We ran r²SCAN+U on NiRu(BO3)2 (R-3, no. 148) (temperature: 300) and found that its four-phonon contribution to the total scattering rate of heat-carrying phonons at 300 K (BTE, r2SCAN+U) is 3.2 %, its phonon mean free path at 50% cumulative lattice thermal conductivity at 300 K (BTE, r2SCAN+U) is 46.1 nm and its r2SCAN+U isotope effect P = κ_pure/κ_nat − 1 on the lattice thermal conductivity at 300 K is 2.7 %.